Task: estimate the HSE06 ΔSCF on r2SCAN+rVV10 geometries result for a C atom (bonded to H and 2 C; one of 4 alike) of intact adsorbed MgCp2 on HfO2(-111) (monoclinic, clean surface) (coverage 0.76 × 10¹⁴ cm⁻²) (remark: its lab check passed, but had no case like this; partly dissociated, with a bond stretched by over 18%).
Answer: C 1s binding energy (referenced to the vacuum level of the adsorbate-free surface, calibrated to one measured line) 289.23 eV

Q: What does RPBE ΔSCF on r2SCAN+rVV10 geometries give for a C atom (in C12H27HfO3; bonded to 3 H and C; one of 9 alike) of reacted Hf(OtBu)4 (split into C12H27HfO3 (on O) and C4H9O (on Mo)) on O-covered Mo(110) (0.50 ML, threefold sites, 2×1) (coverage 0.55 × 10¹⁴ cm⁻²) (remark: its lab check passed, but had no case like this; other products may be lower)?
A: The BE(C 1s) relative to the Fermi edge with single-line experimental calibration is 284.69 eV.

Q: What does RPBE ΔSCF on r2SCAN+rVV10 geometries give for a C atom (bonded to 3 H and C; C-C 1.53 Å) of intact adsorbed tBuNH2 on O-covered Ir(111) (0.25 ML, fcc sites, 2×2) (coverage 0.98 × 10¹⁴ cm⁻²) (remark: its lab check passed, but had no case like this; the hole is probably overscreened in this small cell)?
A: The BE(C 1s) relative to the Fermi edge with single-line experimental calibration is 285.19 eV.

Q: What does r2SCAN ΔSCF on r2SCAN+rVV10 geometries give for a C atom (in C2H6N; bonded to 3 H and N; one of 2 alike) of the adsorbed product of the step ZrCp(NMe2)3 → Zr(C5H5)(NMe2)2* + NMe2* on bare Ge(100) slab with p(2×2) dimer buckling (coverage 0.78 × 10¹⁴ cm⁻²) (remark: its lab check passed, but had no case like this; the product may have lower forms)?
A: The C 1s binding energy (referenced to the vacuum level of the adsorbate-free surface, calibrated to one measured line) is 289.94 eV.

Task: estimate the r2SCAN ΔSCF on r2SCAN+rVV10 geometries result for a C atom (in a molecule with no bond to the surface; bonded to 3 H and C; one of 12 alike) of intact adsorbed Hf(OtBu)4 on β-Si3N4(0001) with 6.0 NH2 and 6.0 NH per nm² (coverage 0.67 per nm²) (remark: its lab check passed, but had no case like this).
Answer: C 1s binding energy (referenced to the vacuum level of the adsorbate-free surface, calibrated to one measured line) 289.33 eV

Q: What does HSE06 ΔSCF on r2SCAN+rVV10 geometries give for a C atom (bonded to 3 H and Al; one of 2 alike) of intact adsorbed AlMe2(OiPr) on silicon (100) surface (2×1) whose dimers each carry one hydrogen atom and one NH2 group, with all the groups on the same side of the row (coverage 0.85 × 10¹⁴ cm⁻²) (remark: its lab check passed, but had no case like this)?
A: The C 1s binding energy (referenced to the vacuum level of the adsorbate-free surface, calibrated to one measured line) is 287.38 eV.

Task: estimate the RPBE ΔSCF on r2SCAN+rVV10 geometries result for a C atom (bonded to 3 H and C, and to Ru of the surface) of intact adsorbed W(NtBu)2(NMe2)2 on bare Ru(0001) (coverage 0.63 per nm²) (remark: its lab check passed, but had no case like this; partly dissociated, with a bond stretched by over 18%; at best metastable, as a reacted form is lower).
Answer: BE(C 1s) relative to the Fermi edge with single-line experimental calibration 284.35 eV

Task: estimate the HSE06 ΔSCF on r2SCAN+rVV10 geometries result for a C atom (in C12H10Co2O6; bonded to O, C and 2 Co) of reacted dicobalt hexacarbonyl tert-butylacetylene (rearranged) on bare (10-10) face of AlN (coverage 0.59 × 10¹⁴ cm⁻²) (remark: its lab check passed, but had no case like this; other products may be lower; less sure, as electrons probably drifted into a level that the hole pulls down).
Answer: C 1s binding energy (referenced to the vacuum level of the adsorbate-free surface, calibrated to one measured line) 291.17 eV

Q: What does PBEsol ΔSCF on r2SCAN+rVV10 geometries give for a C atom (bonded to 2 H and 2 C; 2.7 Å above the adsorbate-free surface's top heavy atom) of intact adsorbed BuSH on bare cubic TaN(100), distorted (coverage 0.65 per nm²) (remark: its lab check passed, but had no case like this; the thin slab distorts; the surface is metastable, as it has a lower form; the slab is probably too thin, so it may be 0.4 eV off; the hole is probably overscreened in this small cell)?
A: The BE(C 1s) relative to the Fermi edge with single-line experimental calibration is 285.93 eV.

Q: What does PBEsol ΔSCF on r2SCAN+rVV10 geometries give for a C atom (bonded to 3 H and C) of intact adsorbed acetic acid on bare Cu(100) (coverage 0.99 per nm²) (remark: the hole is probably overscreened in this small cell; a charge-transfer final state, so the main line may lie higher)?
A: The BE(C 1s) relative to the Fermi edge with single-line experimental calibration is 286.20 eV.

Q: What does PBEsol ΔSCF on r2SCAN+rVV10 geometries give for a C atom (in C2H5Zn; bonded to 2 H, C and Zn) of the adsorbed product of the step O-H* + ZnEt2 → O-ZnEt* + C2H6 on hydroxylated rutile SnO2(110) with 4.7 terminal and 4.7 bridging OH per nm² (coverage 0.78 × 10¹⁴ cm⁻²) (remark: its lab check passed, but had no case like this; the product may have lower forms)?
A: The C 1s binding energy (referenced to the vacuum level of the adsorbate-free surface, calibrated to one measured line) is 288.94 eV.

Q: What does r2SCAN ΔSCF on r2SCAN+rVV10 geometries give for a C atom (in a molecule with no bond to the surface; bonded to H and 2 N; C-N 1.33 to 1.34 Å) of intact adsorbed 1,2,4-triazole on α-Al2O3 (0001) (hydroxylated, bridging OH: 15.3 nm⁻²) (coverage 0.73 × 10¹⁴ cm⁻²)?
A: The C 1s binding energy (referenced to the vacuum level of the adsorbate-free surface, calibrated to one measured line) is 291.27 eV.

Q: What does RPBE ΔSCF on r2SCAN+rVV10 geometries give for a C atom (bonded to H, 2 C and Ru; one of 4 alike) of intact adsorbed Ru(EtCp)2 on pristine rhodium (111) substrate (coverage 1.01 × 10¹⁴ cm⁻²) (remark: its lab check passed, but had no case like this; partly dissociated, with a bond stretched by over 18%)?
A: The BE(C 1s) relative to the Fermi edge with single-line experimental calibration is 284.63 eV.

Task: estimate the HSE06 ΔSCF on r2SCAN+rVV10 geometries result for a C atom (bonded to 3 H and C; C-C 1.49 Å) of intact adsorbed acetylacetone (enol) on hydroxylated anatase TiO2(001) at a terminal OH coverage of 4.7 nm⁻² (coverage 0.78 × 10¹⁴ cm⁻²) (remark: the real surface's full reconstruction is left out).
Answer: C 1s binding energy (referenced to the vacuum level of the adsorbate-free surface, calibrated to one measured line) 290.53 eV

Q: What does PBEsol ΔSCF on r2SCAN+rVV10 geometries give for a C atom (in a molecule with no bond to the surface; bonded to 4 C; one of 2 alike) of intact adsorbed 2,2,6,6-tetramethyl-3,5-heptanedione (enol) on α-cristobalite SiO2(101) with 2.4 OSiMe3 and 2.4 OH per nm² (coverage 0.61 per nm²) (remark: its lab check passed, but had no case like this; one of several forms of this termination)?
A: The C 1s binding energy (referenced to the vacuum level of the adsorbate-free surface, calibrated to one measured line) is 290.57 eV.

Task: estimate the RPBE ΔSCF on r2SCAN+rVV10 geometries result for a C atom (in C8H13Pt; bonded to 3 C and Pt) of the adsorbed product of the step Pt(MeCp)Me3 → Pt(MeCp)Me2* + Me* on pristine aluminum (111) substrate (coverage 0.91 × 10¹⁴ cm⁻²) (remark: its lab check passed, but had no case like this; the product may have lower forms; a charge-transfer final state, so the main line may lie higher).
Answer: BE(C 1s) relative to the Fermi edge with single-line experimental calibration 284.98 eV